Computed values

* LuFeCo (Cmcm): DFT-r2SCAN formation energy -0.18 eV/atom
* Sr2MnSiO6 (P21/m): r²SCAN+U formation energy -2.89 eV/atom
* tetragonal Cs2HgO2 (I4/mmm): r²SCAN+rVV10 formation energy -1.20 eV/atom
* NaOH·2H2O (Pmn21): r²SCAN+rVV10 formation energy -1.21 eV/atom
* Cu3Rh4O8 (R-3m): DFT-r2SCAN formation energy -0.78 eV/atom
* SnAsTe3 (R3m): r²SCAN+rVV10 formation energy -0.10 eV/atom
* tetragonal Cs2Pd3F12 (P-4m2): DFT-r2SCAN formation energy -1.80 eV/atom
* monoclinic (N3S4)(NO3) (Cm): r²SCAN+D4 formation energy 0.19 eV/atom
* rhombohedral Ba2TiReO6 (R-3m): r²SCAN+U formation energy -2.91 eV/atom
* orthorhombic Cs2Li2Pb5 (Amm2): DFT-r2SCAN formation energy -0.19 eV/atom
* rhombohedral Sr2InTaO6 (R3): DFT-r2SCAN formation energy -2.87 eV/atom
* K2Be(SO4)2 (P1): DFT-HSE06 formation energy -1.89 eV/atom; vs measured: K2Be(SO4)2 (phase not stated): formation enthalpy -2672.3 kJ/mol (298 K)
* AgBi6S9 (C2/m): r²SCAN+rVV10 formation energy -0.38 eV/atom
* hexagonal Pd2As: DFT-r2SCAN formation energy -0.36 eV/atom
* RbPbLu4Te4 (P63/mmc): DFT-r2SCAN formation energy -1.26 eV/atom
* orthorhombic Ac2HAsO2 (Imm2): DFT-r2SCAN formation energy -2.46 eV/atom